At the GGA-PBEsol level, rock-salt HfN (Fm3̄m) (ε_biax = +3.6% in the (111) plane, all other strains zero) shows a nearest-neighbor distance averaged over all atoms of 2.308 Å, a minimum distance from N to its nearest neighbors of 2.308 Å and a longest N bond length in the first coordination shell of 2.308 Å.
According to GGA-PBEsol, Ag₃As (P6₃cm) (ε_biax = +4.5% in the (0001) plane) has a unit-cell parameter a of 8.106 Å, a lattice parameter c of 7.838 Å, a density ρ of 8.902 g cm⁻³, a nearest-neighbor distance averaged over all atoms of 2.652 Å, a minimum distance from As to its nearest neighbors of 2.600 Å and a longest As bond length in the first coordination shell of 3.439 Å.
At the GGA-PBE level, Pb₄Sn₃Te₇ (C2/m) (under uniaxial strain of +3% in the [100] direction, other dimensions fixed) (remark: doubtful) shows a harmonic mean of the directional hole effective masses of 0.115 m₀.
According to GGA-PBE, L12 Fe₃Ni has a formation energy from the elements of 0.05 eV/atom.
At the RPBE level, cubic Laves phase ZrMn₂ shows an electronic DOS in a window of about ±0.2 eV centered on the Fermi energy of 1.051 states/eV per atom, a spin polarisation in the vicinity of the Fermi level of 45.86 % and a largest atomic spin magnetic moment of 0.998 Bohr magnetons.
According to AM05, LuFeTe₃ (Pm3̄m) has an electronic DOS in a window of about ±0.2 eV centered on the Fermi energy of 1.284 states/eV per atom, a spin polarisation in the vicinity of the Fermi level of -51.98 % and a largest atomic spin magnetic moment of 2.379 Bohr magnetons.
According to r²SCAN, Ba3HfTi2O9 (Pmm2) (+1.6% biaxial strain in the (001) plane) has a longest Hf bond length in the first coordination shell of 2.141 Å and a lattice strain Δd/d_0 of the (001) planes of -1.250 %.
At the PET-MAD-S 1.6 (machine-learned potential) level, Sn₂Ge₃SiN₈ (Pm) (ε_biax = +2% in the (001) plane) shows an atomic volume of 13.6 Å3/atom.